DFT results

compound & system & theory & remark & E_ads (negative if bound) [eV] \\
\hline
Rh(Me-amd)(CO)2 adsorbed on Rh(111) precovered with 6.4 CH3 per nm² & 1.57 nm² cell, Me-amd: N,N'-dimethylacetamidinate & r2SCAN+rVV10//rev-vdW-DF2 & the same calculation in rev-vdW-DF2 missed its lab check on clean surfaces; the slab's lower magnetic state isn't used & -2.98 \\
CH3CH2I adsorbed on Ru(0001) precovered with 1.3 dmbd per nm² & 1.59 nm² cell, dmbd: 2,3-dimethylbutadiene & RPBE//rev-vdW-DF2 & the same calculation in rev-vdW-DF2 missed its lab check on clean surfaces & -0.26 \\